First-principles data

- NaAgH₂ (space group C2/c): r2SCAN V/N 15.7 A^3/atom
- SrBiO₂Cl (space group Cmcm): r2SCAN+U V/N 20.1 A^3/atom
- chromium(II,III) oxide (space group Immm): r2SCAN V/N 10.2 A^3/atom
- ordered Zr₂Ge₀.₅Si₀.₅ (space group P4/nmm): r2SCAN V/N 19.9 A^3/atom